| Crystal | Space group | System | Method | Remark | Result |
|---|---|---|---|---|---|
| Br6CaLaNa | #143 | - | r2SCAN meta-GGA | - | heat of formation -2.28 eV/atom |
| B2 AlRu | - | +1% (110) biaxial strain | DFT (PBEsol) | - | N(E) within ~0.2 eV of EF 0.794 states/eV per atom; ⟨vF⟩ 5.577 10⁵ m/s; free-carrier plasma energy averaged over all directions 7.774 eV; (ρλ)_avg over directions 5.596 10⁻¹⁶ Ω m²; strain energy 3.442 meV atom⁻¹; average in-plane normal stress (+ tensile, − compressive) 4.073 GPa |
| MoN4TaW2 | #25 | - | PET-MAD-S 1.6 (machine-learned potential) | without LO-TO splitting | maximum zone-center phonon frequency (no LO-TO splitting) 574 cm^-1 |
| ordered Mg0.8Zn0.2S0.6Se0.4 | #160 | -0.5% (0001) biaxial strain | optPBE-vdW | - | theoretical electronic band gap 2.14 eV |